Formula, Case, Method, Remark, Initial-state In 1s core-level shift (CLS) from the mean In binding energy in the defect-free film [eV], Change in the atom's initial-state In 1s binding energy on introducing the defect [eV]
non-crystalline In–Ga–Zn oxide with [In]:[Ga]:[Zn] = 1:4:1, "In atom (bonded to 5 O; 3.96 Å from the defect) at an O vacancy (charge +2; the missing O was bonded to 3 Ga; nearest metals Ga at 1.7 Å, Ga at 2.3 Å, Ga at 2.3 Å, Ga at 3.4 Å and Ga at 3.6 Å)", r²SCAN, "not checked against measurements; a learned potential made the glass; without the cell's charged background, about 0.2 eV higher per unit of positive charge; with the core hole its sign may differ", -0.19, 0.25
amorphous In-Ga-Zn oxide (In:Ga:Zn = 4:1:1), "In atom (bonded to 5 O; to 6 O without the defect; 2.84 Å from the defect) at an O vacancy (charge +2; the missing O was bonded to 3 In; nearest metals In at 2.3 Å, In at 2.4 Å, In at 2.8 Å, In at 3.6 Å and In at 3.6 Å)", r²SCAN, "not checked against measurements; a learned potential made the glass; includes a lasting rearrangement of the glass; without the cell's charged background, about 0.2 eV higher per unit of positive charge; with the core hole its sign may differ", 0.33, 0.51
amorphous ternary oxide containing indium and gallium in a mole ratio of 3 to 1, "In atom (bonded to 5 O; 3.54 Å from the defect) at interstitial H (charge -1; as a hydroxyl; nearest metals Ga at 2.4 Å, In at 2.4 Å, In at 2.5 Å, In at 2.7 Å and In at 3.5 Å)", r²SCAN, "not checked against measurements; a learned potential made the glass; metals trap two of the electrons, and in HSE06 such forms are almost never as stable as charge +1; includes a lasting rearrangement of the glass; without the cell's charged background, about 0.2 eV higher per unit of positive charge; with the core hole its sign may differ", 0.04, 0.07
amorphous ternary oxide containing indium and gallium in a mole ratio of 1 to 2, "In atom (bonded to 6 O; 3.86 Å from the defect) at an O vacancy holding two H (charge 0; as two H on metals; the missing O was bonded to 3 Ga; nearest metals Ga at 1.9 Å, Ga at 2.3 Å, Ga at 2.7 Å, Ga at 3.0 Å and Ga at 3.3 Å)", r²SCAN, not checked against measurements; a learned potential made the glass; includes a lasting rearrangement of the glass; with the core hole its sign may differ, -0.75, -0.17
amorphous In-Ga oxide (In:Ga = 2:1), "In atom (bonded to 6 O; 2.73 Å from the defect) at interstitial H (charge -1; as a hydroxyl; nearest metals In at 2.5 Å, In at 2.6 Å, In at 2.7 Å, Ga at 2.8 Å and Ga at 3.1 Å)", r²SCAN, "not checked against measurements; a learned potential made the glass; metals trap two of the electrons, and in HSE06 such forms are almost never as stable as charge +1; includes a lasting rearrangement of the glass; without the cell's charged background, about 0.2 eV higher per unit of positive charge; with the core hole its sign may differ", -0.10, 0.10
amorphous In-Ga-Zn oxide (In:Ga:Zn = 4:2:3), "In atom (bonded to 5 O; 2.58 Å from the defect) at an O vacancy holding one H (charge -1; as H on metal; the missing O was bonded to 2 In and 1 Ga; nearest metals In at 1.8 Å, In at 1.8 Å, Ga at 2.1 Å, In at 3.1 Å and Ga at 3.2 Å)", r²SCAN, "not checked against measurements; a learned potential made the glass; it may ionize in a larger cell; metals trap two of the electrons, and in HSE06 such forms are almost never as stable as charge +1; without the cell's charged background, about 0.2 eV higher per unit of positive charge; with the core hole its sign may differ", 0.20, 0.13
amorphous In-Zn oxide (In:Zn = 2:1), "In atom (bonded to 5 O; 2.97 Å from the defect) at interstitial H (charge -1; as a hydroxyl; nearest metals Zn at 2.4 Å, Zn at 2.7 Å, Zn at 2.7 Å, In at 2.8 Å and In at 2.9 Å)", r²SCAN, "not checked against measurements; a learned potential made the glass; it may ionize in a larger cell; metals trap two of the electrons, and in HSE06 such forms are almost never as stable as charge +1; includes a lasting rearrangement of the glass; without the cell's charged background, about 0.2 eV higher per unit of positive charge; with the core hole its sign may differ", 0.29, 0.01
In2O3 with an amorphous structure, "In atom (bonded to 5 O; 3.72 Å from the defect) at an O vacancy (charge +2; the missing O was bonded to 3 In; nearest metals In at 2.0 Å, In at 2.1 Å, In at 2.2 Å, In at 3.4 Å and In at 3.6 Å)", r²SCAN, "not checked against measurements; a learned potential made the glass; without the cell's charged background, about 0.2 eV higher per unit of positive charge; with the core hole its sign may differ", -0.10, -0.01
amorphous ternary oxide containing indium and zinc in a mole ratio of 1 to 2, "In atom (bonded to 4 O; to 5 O without the defect; 2.41 Å from the defect) at an O vacancy holding two H (charge 0; as two H on metals; the missing O was bonded to 2 In and 1 Zn; nearest metals Zn at 1.8 Å, In at 1.9 Å, In at 2.4 Å, In at 3.1 Å and Zn at 3.6 Å)", r²SCAN, not checked against measurements; a learned potential made the glass; with the core hole its sign may differ, 0.69, 0.67
non-crystalline In–Ga–Zn oxide with [In]:[Ga]:[Zn] = 2:1:1, "In atom (bonded to 6 O; 3.76 Å from the defect) at interstitial H (charge -1; as a hydroxyl; nearest metals Ga at 2.2 Å, Zn at 2.3 Å, In at 2.4 Å, In at 3.0 Å and In at 3.0 Å)", r²SCAN, "not checked against measurements; a learned potential made the glass; it may ionize in a larger cell; metals trap two of the electrons, and in HSE06 such forms are almost never as stable as charge +1; without the cell's charged background, about 0.2 eV higher per unit of positive charge; with the core hole its sign may differ", -0.22, 0.05
non-crystalline In–Ga–Zn oxide with [In]:[Ga]:[Zn] = 2:1:3, "In atom (neighbours O at 2.06, 2.07, 2.24, 2.25 and 2.42 Å; H at 1.95 Å; nearest metal In at 3.12 Å; 1.95 Å from the defect) at an O vacancy holding two H (charge +2; as one H on metal and a hydroxyl; the missing O was bonded to 2 In and 2 Zn; nearest metals In at 2.1 Å, In at 2.2 Å, Zn at 2.6 Å, Zn at 3.1 Å and Zn at 3.2 Å)", r²SCAN, "not checked against measurements; a learned potential made the glass; without the cell's charged background, about 0.2 eV higher per unit of positive charge; with the core hole its sign may differ", 0.24, 0.55
amorphous InGaZnO4 cooled from the melt at 3 K/ps, "In atom (bonded to 5 O; 3.87 Å from the defect) at an O vacancy holding one H (charge -1; as H on metal; the missing O was bonded to 1 In, 1 Ga and 1 Zn; nearest metals Zn at 1.7 Å, In at 2.0 Å, Ga at 2.6 Å, Ga at 3.4 Å and Ga at 3.6 Å)", r²SCAN, "not checked against measurements; a learned potential made the glass; metals trap two of the electrons, and in HSE06 such forms are almost never as stable as charge +1; without the cell's charged background, about 0.2 eV higher per unit of positive charge; with the core hole its sign may differ", 0.09, 0.09
non-crystalline In–Ga–Zn oxide with [In]:[Ga]:[Zn] = 3:1:1, "In atom (with a share of the trapped electrons; neighbours O at 2.10, 2.12 and 2.21 Å; nearest metal Ga at 2.85 Å; 1.4 Å from the defect) at an O vacancy (charge 0; the missing O was bonded to 1 In and 2 Ga; nearest metals In at 1.4 Å, Ga at 1.8 Å, Ga at 2.3 Å, In at 3.5 Å and In at 3.5 Å)", r²SCAN, not checked against measurements; a learned potential made the glass; it may ionize in a larger cell; with the core hole its sign may differ, 0.03, 0.28
non-crystalline In–Ga–Zn oxide with [In]:[Ga]:[Zn] = 2:1:2, "In atom (bonded to 5 O and 1 H; to 5 O without the defect; 1.96 Å from the defect) at an O vacancy with one H 3.5 Å away (charge -1; as H on metal; the missing O was bonded to 2 In and 1 Zn; the metals nearest to the vacant site are In at 1.6 Å, Zn at 1.7 Å, Zn at 1.8 Å, In at 3.6 Å and Zn at 4.0 Å)", r²SCAN, "not checked against measurements; a learned potential made the glass; metals trap two of the electrons, and in HSE06 such forms are almost never as stable as charge +1; without the cell's charged background, about 0.2 eV higher per unit of positive charge; with the core hole its sign may differ", 0.41, 0.10
non-crystalline In–Ga–Zn oxide with [In]:[Ga]:[Zn] = 10:1:1, "In atom (bonded to 5 O; to 6 O without the defect; 3.95 Å from the defect) at interstitial H (charge +1; as a hydroxyl; nearest metals Ga at 2.4 Å, In at 2.6 Å, In at 2.8 Å, In at 2.9 Å and Zn at 3.2 Å)", r²SCAN, "not checked against measurements; a learned potential made the glass; includes a lasting rearrangement of the glass; without the cell's charged background, about 0.2 eV higher per unit of positive charge; with the core hole its sign may differ", -0.17, 0.17
amorphous ternary oxide containing indium and zinc in a mole ratio of 5 to 1, "In atom (bonded to 6 O; 3.66 Å from the defect) at interstitial H (charge +1; as a hydroxyl; nearest metals Zn at 2.4 Å, In at 2.6 Å, In at 2.7 Å, In at 3.0 Å and In at 3.1 Å)", r²SCAN, "not checked against measurements; a learned potential made the glass; without the cell's charged background, about 0.2 eV higher per unit of positive charge; with the core hole its sign may differ", 0.40, 0.11
amorphous In-Ga oxide (In:Ga = 1:1), "In atom (bonded to 5 O and 1 H; to 6 O without the defect; 1.97 Å from the defect) at an O vacancy holding one H (charge -1; as H on metal; the missing O was bonded to 4 In; nearest metals In at 2.0 Å, In at 2.1 Å, In at 2.3 Å, In at 2.4 Å and In at 3.8 Å)", r²SCAN, "not checked against measurements; a learned potential made the glass; it may ionize in a larger cell; metals trap two of the electrons, and in HSE06 such forms are almost never as stable as charge +1; without the cell's charged background, about 0.2 eV higher per unit of positive charge; with the core hole its sign may differ", 0.02, 0.33
amorphous ternary oxide containing indium and zinc in a mole ratio of 1 to 5, "In atom (bonded to 5 O; to 6 O without the defect; 3.78 Å from the defect) at interstitial H (charge -1; as a hydroxyl; nearest metals Zn at 2.3 Å, Zn at 2.3 Å, Zn at 2.6 Å, In at 2.6 Å and In at 2.6 Å)", r²SCAN, "not checked against measurements; a learned potential made the glass; metals trap two of the electrons, and in HSE06 such forms are almost never as stable as charge +1; without the cell's charged background, about 0.2 eV higher per unit of positive charge; with the core hole its sign may differ", 0.00, 0.41
non-crystalline In–Ga–Zn oxide with [In]:[Ga]:[Zn] = 5:1:6, "In atom (bonded to 5 O; 2.68 Å from the defect) at two interstitial H from a split H2 (charge 0; as one H on metal and a hydroxyl; the metals nearest to either H are Zn at 1.7 Å, Zn at 1.8 Å, In at 2.7 Å, Zn at 2.7 Å and Zn at 2.7 Å)", r²SCAN, not checked against measurements; a learned potential made the glass; with the core hole its sign may differ, 0.49, 0.32
amorphous ternary oxide containing indium and zinc in a mole ratio of 1 to 1, "In atom (bonded to 5 O; 2.55 Å from the defect) at interstitial H (charge -1; as a hydroxyl; nearest metals In at 2.6 Å, Zn at 2.6 Å, In at 2.6 Å, In at 2.9 Å and Zn at 2.9 Å)", r²SCAN, "not checked against measurements; a learned potential made the glass; metals trap two of the electrons, and in HSE06 such forms are almost never as stable as charge +1; includes a lasting rearrangement of the glass; without the cell's charged background, about 0.2 eV higher per unit of positive charge; with the core hole its sign may differ", 0.40, 0.33
non-crystalline In–Ga–Zn oxide with [In]:[Ga]:[Zn] = 5:1:3, "In atom (bonded to 5 O and 1 H; to 5 O without the defect; 2.07 Å from the defect) at an O vacancy holding one H (charge -1; as H on metal; the missing O was bonded to 3 In and 1 Zn; nearest metals In at 1.6 Å, In at 2.0 Å, Zn at 2.1 Å, In at 2.7 Å and In at 3.4 Å)", r²SCAN, "not checked against measurements; a learned potential made the glass; it may ionize in a larger cell; metals trap two of the electrons, and in HSE06 such forms are almost never as stable as charge +1; without the cell's charged background, about 0.2 eV higher per unit of positive charge; with the core hole its sign may differ", -0.46, -0.27
amorphous In-Ga-Zn oxide (In:Ga:Zn = 3:2:1), "In atom (bonded to 5 O; 2.59 Å from the defect) at an O vacancy (charge +2; the missing O was bonded to 4 In; nearest metals In at 2.3 Å, In at 2.4 Å, In at 2.6 Å, In at 2.7 Å and Ga at 3.3 Å)", r²SCAN, "not checked against measurements; a learned potential made the glass; the structure isn't a minimum in HSE06; without the cell's charged background, about 0.2 eV higher per unit of positive charge; with the core hole its sign may differ", 0.07, 0.12